{"compound": "Ta2Sb2SO", "space_group": "P-1", "method": "DFT-PBEsol", "average volume per atom [Å^3/atom]": 19.7}
{"compound": "Cd2Be2SeTe3", "space_group": "P3m1", "method": "DFT-HSE06", "calculated bandgap energy [eV]": 1.54}
{"compound": "Cd5Hg2Se7", "space_group": "R3m", "method": "Stillinger-Weber (force field)", "remark": "without LO-TO splitting", "highest-frequency Γ mode without LO–TO splitting [1/cm]": 258}
{"compound": "Co2NiIrAl4", "space_group": "Pmm2", "method": "DFT-PBEsol", "magnetic moment per atom [μB/atom]": 0.08}
{"compound": "RhPt3", "space_group": "Pm-3m", "system": "+2.4% (001) biaxial strain, out-of-plane dimension fixed", "method": "DFT-r2SCAN", "near-Fermi-level density of states (DOS, window half-width ≈ 0.2 eV) [states/eV per atom]": 1.832, "mean magnitude of the group velocity on the Fermi surface [10⁵ m/s]": 3.324, "E_strained − E_unstrained [meV per atom]": 29.45, "mean biaxial stress (tension positive) [GPa]": 12.21}
{"compound": "CaZn2O3", "space_group": "Immm", "system": "at 20 GPa", "method": "optB88-vdW", "average volume per atom [Å^3/atom]": 10.5}
{"compound": "FrKNaP", "space_group": "P-3m1", "method": "DFT-PBEsol", "VRH shear modulus G [GPa]": 5.40, "Hill Young's modulus EH [GPa]": 13.00, "elastic stiffness c11 [GPa]": 29.73, "elastic stiffness c12 [GPa]": 8.63, "elastic stiffness c13 [GPa]": 3.09, "elastic stiffness c33 [GPa]": 4.32}
{"compound": "B6NP5", "space_group": "Pmm2", "system": "+3% biaxial strain in the (001) plane", "method": "DFT (LDA)", "harmonic mean of the directional hole effective masses [m_e]": 0.312}
{"compound": "CS2", "space_group": "R-3c", "method": "r2SCAN+D3(BJ)", "enthalpy of formation [eV atom⁻¹]": 0.20}
{"compound": "MnRh2In", "space_group": "P4/mmm", "system": "+2% biaxial strain in the (001) plane, other dimensions held", "method": "DFT-r2SCAN", "near-Fermi-level density of states (DOS, window half-width ≈ 0.2 eV) [states/eV per atom]": 0.370, "mean magnitude of the group velocity on the Fermi surface [10⁵ m/s]": 4.908, "spin polarisation near the Fermi level [%]": 28.18, "highest spin magnetic moment among all atomic sites [μB]": 4.122, "E_strained − E_unstrained [meV per atom]": 13.48, "mean biaxial stress (tension positive) [GPa]": 6.764}
{"compound": "Ca2ZnGe", "space_group": "Fm-3m", "method": "RPA@r2SCAN", "remark": "doubtful: it includes the strain energy of another functional's geometry", "enthalpy of formation [eV atom⁻¹]": -0.42}
{"compound": "Ti2Ir2Co2CdGa", "space_group": "P-4m2", "method": "DFT-r2SCAN", "isotropic Poisson ratio (VRH)": 0.318, "longitudinal sound speed in the polycrystalline material [km s⁻¹]": 5.317, "polycrystalline transverse sound velocity [km s⁻¹]": 2.748, "Debye temperature (elastic) [K]": 380.6}